Calculated properties

When the (100) face of Sr<sub>2</sub>MgB<sub>2</sub>S<sub>6</sub> (C2/m) (4.8 Å film) is calculated with HSE06@PBE, the theoretical band gap is 3.02 eV.